Calculated properties

| compound | space group | functional | result |
|---|---|---|---|
| monoclinic AgCrTiS₄ | Cm, No. 8 | r²SCAN | nearest-neighbour Ti–S distance 2.36 Å; nearest-neighbour Cr–S distance 2.40 Å; nearest-neighbour Ag–S distance 2.65 Å |
| tetragonal CaPd₂In₂ | P4/nmm, No. 129 | r²SCAN | nearest-neighbour Pd–In distance 2.59 Å; nearest-neighbour Ca–Pd distance 3.36 Å |
| monoclinic C₁₅H₁₈O₃S₂ | Cc, No. 9 | r²SCAN+rVV10 | nearest-neighbour C–H distance 1.08 Å; nearest-neighbour C–O distance 1.21 Å; nearest-neighbour C–C distance 1.33 Å; nearest-neighbour O–S distance 1.45 Å; nearest-neighbour C–S distance 1.71 Å |
| triclinic Na₃AlF₇ | P-1, No. 2 | r²SCAN | nearest-neighbour Al–F distance 1.80 Å; nearest-neighbour F–F distance 2.09 Å; nearest-neighbour Na–F distance 2.24 Å |
| monoclinic BaZnPuO₅ | C2/c, No. 15 | r²SCAN | nearest-neighbour Zn–O distance 1.95 Å; nearest-neighbour Pu–O distance 2.01 Å; nearest-neighbour Ba–O distance 2.61 Å |
| tetragonal Sc₂Ir₅AlB₂ | P4/mbm, No. 127 | r²SCAN | nearest-neighbour Ir–B distance 2.18 Å; nearest-neighbour Ir–Al distance 2.61 Å; nearest-neighbour Sc–B distance 2.64 Å |
| tetragonal Ba₂Cu₃O₄Br₂ | I4/mmm, No. 139 | r²SCAN | nearest-neighbour Cu–O distance 1.93 Å; nearest-neighbour Ba–O distance 2.77 Å; nearest-neighbour Ba–Br distance 3.29 Å |
| monoclinic CoRuIr₃ | C2/m, No. 12 | r²SCAN | nearest-neighbour Co–Ir distance 2.56 Å; nearest-neighbour Ru–Ir distance 2.64 Å |
| monoclinic AgCu₄F₈ | C2/m, No. 12 | r²SCAN | nearest-neighbour Cu–F distance 1.95 Å; nearest-neighbour Ag–F distance 2.44 Å |
| trigonal NaZnAlF₆ | P-31c, No. 163 | r²SCAN | nearest-neighbour Al–F distance 1.81 Å; nearest-neighbour Zn–F distance 2.03 Å; nearest-neighbour Na–F distance 2.32 Å |
| tetragonal ScCo₂As₂ | P4/nmm, No. 129 | r²SCAN | nearest-neighbour Co–As distance 2.25 Å; nearest-neighbour Sc–As distance 3.02 Å |
| SrMg5Ni2 | Immm | r²SCAN | nearest-neighbour Mg–Ni distance 2.53 Å; nearest-neighbour Sr–Ni distance 3.34 Å |